1. glassy 30.5Ta₂O₅·25.8La₂O₃·43.8HfO₂: r²SCAN+rVV10 (remark: a learned potential made the glass) average Born effective charge of Hf 4.93 e, average Born effective charge of La 4.32 e, average Born effective charge of O -2.46 e, average Born effective charge of Ta 5.58 e